r2SCAN+rVV10 run on (0001) face of ruthenium with 25% of its hcp hollows filled by oxygen in a 2×2 superstructure, Ti atom (bonded to 4 Br, and to O and 2 Ru of the surface) of intact adsorbed TiBr4, 0.99 nm⁻² coverage (remark: partly dissociated, with a bond stretched by over 18%; at best metastable, as a reacted form is lower; a bond of the surface opens) finished: minimum bond distance r_min(Ti–Br) = 2.38 Å, largest bonded Ti–Br distance = 2.86 Å, bond length between adsorbate Ti and surface O = 1.82 Å, d_min(Ti_ads–Ru_surf) = 2.63 Å, maximum Ti–Ru bond distance to the substrate = 3.04 Å, vertical position with respect to the top non-H surface atom prior to adsorption = 1.2 Å